Computed values

crystal & space group & case & method & remark & result \\
\hline
TiAu5 & Cmmm & at 20 GPa & hybrid DFT (HSE06) & without LO-TO splitting & maximum zone-center phonon frequency (no LO-TO splitting) 254 cm^-1 \\
rhombohedral Ba$_{2}$CuO$_{2}$F & R-3m & +2% (0001) biaxial strain, out-of-plane dimension fixed & DFT-PBEsol & - & total (electronic + ionic) dielectric constant 16 \\
trigonal Ta$_{2}$TiCo$_{9}$ & P-3m1 & - & DFT-PBEsol & - & density of states within about 0.4 eV of the Fermi energy 1.188 states/eV per atom \\
rhombohedral SrCu$_{4}$Sb$_{2}$ & R-3m & in the unit cell of SrCu$_{4}$As$_{2}$ & DFT (r2SCAN) & without LO-TO splitting & maximum zone-center phonon frequency (no LO-TO splitting) 243 cm^-1 \\
BaSrAl2Ga2O8 & P-3 & +0.5% biaxial strain in the (0001) plane & DFT-PBEsol & - & cell volume per atom 14 Å³/atom \\
Zr6CuIn & Pm-3 & - & DFT-PBEsol & - & lowest ω$_{opt}$(Γ) (< 0 if imaginary) 106.5 cm^-1; EPC constant λ 0.629; electronic mean free path at T = 300 K 4.800 nm \\
tetragonal CsNaZn$_{2}$P$_{2}$ & P4mm & - & DFT (r2SCAN) & - & conduction-band effective mass 0.17 m₀ \\
cubic CdSrMgMoO$_{6}$ & F-43m & - & r²SCAN+D3(BJ) & - & cell volume per atom 12 Å³/atom \\
tetragonal Rb$_{2}$Mg$_{2}$H$_{4}$ClF & I4/mmm & - & r²SCAN+SOC & - & heat of formation -1.1 eV per atom \\
tetragonal Ba$_{3}$PtO$_{4}$ & I4/mmm & under biaxial strain of -0.5% in the (001) plane & DD-r²SCANH & - & calculated smallest direct gap 3.611 eV \\
monoclinic MgAsSe$_{2}$Br & C2/m & - & PET-OMat-S (machine-learned potential) & - & heat of formation -0.8 eV per atom \\
Pb3Sn3S4Se2 & P3m1 & - & DFT (LDA) & - & lowest ω$_{opt}$(Γ) (< 0 if imaginary) 30.72 cm^-1 \\